Calculated properties

Q: What does r2SCAN+D4 give for Ra<sub>3</sub>SrO<sub>4</sub> (space group Cmmm)?
A: The calculated min. direct gap is 2.162 eV.

Task: estimate the vdW-DF2 result for RbMg4Sb3 (space group P4/mmm).
Answer: θ<sub>D</sub>^el 166.8 K

Q: What does r²SCAN give for AuAlSnS<sub>4</sub> (space group I-4)?
A: The electron band mass is 0.23 m_0.

Q: What does PBEsol give for monoclinic AlNbO<sub>4</sub> (space group C2/m) (remark: without LO-TO splitting)?
A: The ω<sub>max</sub>(Γ) is 921 cm-1.